Computed values

Q: What does PBEsol give for Ga₂CS (Cm) (under +3.6% of biaxial strain in the (10-10) plane (on the ordered crystal's own axes))?
A: The lattice constant a is 5.969 Å, the lattice constant b is 3.625 Å and the lattice constant c is 6.355 Å.

Q: What does PBE give for the (11-20) facet of CaGa₂ (P6₃/mmc) (4.5 Å film)?
A: The surface energy is 0.91 J/m².

Q: What does PBEsol give for Hf₃GeSi₄O₁₆ (P1)?
A: The density is 3.892 g/cm³, the mean distance to the nearest neighbour is 1.698 Å, the lattice constant a is 7.352 Å, the lattice constant b is 7.446 Å, the lattice constant c is 7.696 Å and the mean distance from Hf to its 4 nearest neighbours is 1.966 Å.

Q: What does PET-OMat-S (machine-learned potential) give for the (010) facet of Fe₃Co (Cmmm) (8.1 Å film)?
A: The surface energy is 2.43 J/m².

Q: What does PBE give for ZnGaPS (R3m)?
A: The volume is 21.0 Å³ per atom.

Task: estimate the PBEsol+D3(BJ) result for the (110) facet of CsKF₂ (P4/mmm) (11.4 Å film) (remark: doubtful: it includes the strain energy of another functional's geometry).
Answer: surface energy 0.25 J/m²

Task: estimate the PET-OMat-S (machine-learned potential) result for Co₂Ni₃CuAl₆ (Pmm2).
Answer: shear modulus (Hill average) 74.50 GPa and Young's modulus (Hill average) 192.6 GPa

Task: estimate the PBE result for the (11-20) facet of TaNbC₂ (R-3m) (4.8 Å film).
Answer: computed band gap 0.00 eV

Q: What does SevenNet-l3i5 (machine-learned potential) give for the (110) facet of rubidium hexafluorosilicate (Rb₂SiF₆) (Fm-3m) (9.2 Å film)?
A: The surface energy is 0.18 J/m².

Task: estimate the PBE result for the (11-20) facet of PbSiC₂ (P6₃mc) (5.1 Å film).
Answer: mean distance to the nearest neighbour 1.844 Å, distance between the film's outermost nuclei 4.163 Å and shortest distance between two atoms 1.450 Å

Q: What does PBE give for Cl substituting for C in V2AlC MAX phase (P63/mmc) (12.5% Cl)?
A: The density of states within about 0.4 eV of the Fermi level is 0.618 states/eV per atom.

Task: estimate the PBE result for a neutral As vacancy in AlBAsSb (R3m) (28-atom cell).
Answer: net spin moment of the cell 0.996 μB and largest spin moment on one atom 0.241 μB